First-principles data

According to RPBE, Ba2 Hf3 O9 Sr1 (P4/mmm) (remark: doubtful: it includes the strain energy of another functional's geometry) has an energy of formation of -3.3 eV per atom. According to PBE, As1 Cu1 O2 (P4mm) (remark: doubtful: it relaxed to a cell whose proportions differ from the given one's by over 8%) has an energy of formation of -0.5 eV per atom. At the MACE-MPA-0 (machine-learned potential) level, Mg4 S1 Se3 (Cm) (ordered, space group Cm, 46% unlike pairs) shows an energy of formation of -1.3 eV per atom. At the SevenNet-l3i5 (machine-learned potential) level, hafnium germanate (HfGeO4) (Pc) shows an energy of formation of -2.5 eV per atom. According to PBEsol, NbN (Fm-3m) has an energy of formation of -1.4 eV per atom. As measured, NbN (hexagonal) has a formation enthalpy of -56.8 kcal/mol. At the rSCAN level, O8 Ti3 Zr1 (P-4m2) (remark: doubtful: it includes the strain energy of another functional's geometry) shows an energy of formation of -3.4 eV per atom. At the optB88-vdW level, Hf1 N3 Ta1 Ti1 (P-3m1) (ordered, space group P-3m1, 0% unlike pairs) (remark: doubtful: it includes the strain energy of another functional's geometry) shows an energy of formation of -1.6 eV per atom. At the PBE level, TiTaSiGe (Pmmm) shows an energy of formation of -0.3 eV per atom. At the PBEsol level, Ru7Co (Im-3m) (remark: doubtful) shows an energy of formation of 0.6 eV per atom. At the PBEsol level, In7 Sn1 (P-6m2) shows an energy of formation of 0.0 eV per atom. According to r2SCAN+rVV10, SnO (Cmce) (started as Cmce (form 1)) has an energy of formation of -1.3 eV per atom. Measurements on SnO (romarchite, P4/nmm) find a formation enthalpy of -285.8 kJ/mol. According to PBE, Mo3 S4 Se4 W1 (Pm) (remark: doubtful: it includes the strain energy of another functional's geometry) has an energy of formation of -0.7 eV per atom. According to PET-MAD-S 1.6 (machine-learned potential), PbHgS2 (R-3m) has an energy of formation of -0.4 eV per atom. According to PBE, Ag1 Cd2 In1 Se4 (Cm) has an energy of formation of -0.5 eV per atom. According to LDA, Cu3ZnS4 (P3m1) has an energy of formation of -0.4 eV per atom. At the PBE+U level, Co4 O7 Sr1 Y1 (C2) shows an energy of formation of -2.1 eV per atom. According to PBE, SiCO4 (Cc) (remark: doubtful: it includes the strain energy of another functional's geometry) has an energy of formation of -1.8 eV per atom. According to PBEsol, Ge2 Hf1 Ti1 (Amm2) has an energy of formation of -0.5 eV per atom. At the PBE level, Ni1 Pd1 Si2 (Pmc21) (remark: doubtful: it includes the strain energy of another functional's geometry) shows an energy of formation of -0.5 eV per atom. At the SevenNet-0 (machine-learned potential) level, Ag1 Cu5 Sn2 (Pm) shows an energy of formation of 0.0 eV per atom. According to PBE+U, Au2 Cd1 Gd2 (P4/mbm) has an energy of formation of -0.7 eV per atom. According to r2SCAN, O6 Ru1 Sr2 Zr1 (I4/m) (remark: doubtful: it includes the strain energy of another functional's geometry) has an energy of formation of -2.8 eV per atom. According to PBE+U, Ni4Mn3SnO12 (Im-3) has an energy of formation of -1.4 eV per atom. At the SevenNet-l3i5 (machine-learned potential) level, ZrSnTe4 (P-4m2) shows an energy of formation of -0.4 eV per atom.